First-principles data

- Sr$_{4}$PbTe$_{3}$Se$_{2}$ (#8): HSE12s computed VBM–CBM gap 2.3 eV
- AlB$_{2}$N$_{3}$ (#119), +2.25% equibiaxial strain in (110): PBEsol+D3(BJ) V/N 7 Å³ per atom
- ordered HgS$_{0.5}$Se$_{0.5}$ (#122): DFT (PBEsol) elastic stiffness constant C$_{44}$ 23.20 GPa, Voigt-Reuss-Hill Poisson ratio ν$_{VRH}$ 0.376, speed of sound (longitudinal, polycrystalline) 3.110 km s⁻¹, polycrystalline shear wave velocity 1.386 km s⁻¹, Θ$_{D}$ (elastic) 154.8 K
- ordered Sr$_{0.75}$Ca$_{0.25}$O (#65): DFT (PBEsol) mean high-frequency relative permittivity 3.879, directionally averaged long-wavelength refractive index 1.970
- Ta2Nb2CN (P3m1), -2% biaxial strain in the (11-20) plane: r2SCAN+SOC V/N 13 Å³ per atom
- Li2TlP (Fm-3m): DFT (PBEsol) ΔE$_{f}$ -0.3 eV atom⁻¹
- ZrNb$_{2}$WP$_{4}$ (#25), in the unit cell of TaNb$_{2}$WP$_{4}$: OFR2 computed VBM–CBM gap 0.0 eV
- Ta4CuIrAl4 (Amm2): DFT (PBEsol) Θ$_{D}$ (elastic) 346.9 K
- Ba$_{2}$FeAuN (#123): r2SCAN meta-GGA ρ 7.184 g/cc, mean NN distance 2.594 Å, lattice parameter a 5.782 Å, lattice parameter c 3.744 Å, average distance from the Fe site to its 2 nearest neighbors 1.872 Å
- BaGaAlS$_{4}$ (#125): HLE16 electron effective mass 0.49 m_e
- Mo$_{3}$B$_{4}$ (#71): r2SCAN meta-GGA lowest Γ-point phonon frequency excluding acoustic modes (imaginary reported as negative) 84.76 1/cm
- BeCuAgSnTe$_{4}$ (#82): DFT (PBEsol) computed VBM–CBM gap 0.0 eV
- Sc$_{2}$BAlN$_{4}$ (#156): RPA@r2SCAN ΔE$_{f}$ -1.1 eV atom⁻¹
- ordered SrLuCuSe$_{1.5}$S$_{1.5}$ (#8), -1.5% uniaxial strain parallel to [010]: r2SCAN meta-GGA lowest Γ-point phonon frequency excluding acoustic modes (imaginary reported as negative) 52.46 1/cm, mean high-frequency relative permittivity 6.413, directionally averaged long-wavelength refractive index 2.532
- ordered Ba$_{0.2}$Sr$_{0.6}$Ca$_{0.2}$O (#8): r2SCAN meta-GGA ΔE$_{f}$ -2.9 eV atom⁻¹
- ordered Mg$_{1.5}$Cd$_{0.5}$OS (#5): HSE06 hybrid DFT computed VBM–CBM gap 2.9 eV
- Ti$_{6}$Zn$_{2}$C (#123): DFT-LDA near-Fermi-level density of states (DOS, window half-width ≈ 0.2 eV) 0.922 states/eV per atom
- BaCaSbBr (R-3m): PET-OMat-S (machine-learned potential) ΔE$_{f}$ -1.5 eV atom⁻¹
- KSc2F7 (Cmmm): SevenNet-0+D3(BJ) (machine-learned potential) ΔE$_{f}$ -3.8 eV atom⁻¹
- ordered PbS$_{0.25}$Se$_{0.75}$ (#166): PET-OMat-S (machine-learned potential) V/N 29 Å³ per atom
- Ca$_{2}$GaSn (#123): rVV10 near-Fermi-level density of states (DOS, window half-width ≈ 0.2 eV) 0.420 states/eV per atom, Fermi velocity averaged over the Fermi surface 7.655 10⁵ m/s
- Ga$_{2}$B$_{2}$As$_{3}$Sb (#160): DFT (PBEsol) bulk modulus K 87 GPa
- KBaRu2O6 (Pmmm): PBEsol+DMFT largest local d moment surviving at long times in the paramagnet 1.080 μB, largest instantaneous d-shell magnetic moment 1.874 μB, quasiparticle mass enhancement factor m*/m$_{b}$ 2.195
- AuIrO$_{2}$ (#194): r2SCAN+SOC electron effective mass 0.70 m_e